Q: What does DFT-r2SCAN give for a (10-10)-oriented slab of TiPdIn (approximately 8 Å thick, with Ga on the outermost In sites)?
A: The vacuum work function is 4.83 eV.

Task: estimate the r2SCAN+D3(BJ)-ATM result for the (010) surface of CaMg5Ag2 (Immm) (4.3 Å film).
Answer: vacuum work function 3.34 eV

Q: What does DFT-HSE06 give for the (11-20) surface of Ba2Pd6GeAs (R-3m) (6.7 Å thick film)?
A: The vacuum work function is 3.74 eV.

Q: What does EV93 give for the (100) surface of Ir2Rh (I4/mmm) (6.7 Å thick film)?
A: The vacuum work function is 4.06 eV.

Task: estimate the rMS-RPBEl result for the (100) surface of CoCrAs2 (Pmn21) (5.2 Å thick film).
Answer: vacuum work function 4.30 eV

Task: estimate the DFT-PBEsol result for the (110) surface of CaNiIn4 (Cmcm) (12.7 Å film).
Answer: vacuum work function 3.77 eV

Q: What does DFT-r2SCAN give for the (110) surface of ScZrPtPd (F-43m) (4.6 Å thick film)?
A: The vacuum work function is 3.64 eV.

Task: estimate the rev-vdW-DF2 result for a two-dimensional crystal of CoPtSe4.
Answer: vacuum work function 5.64 eV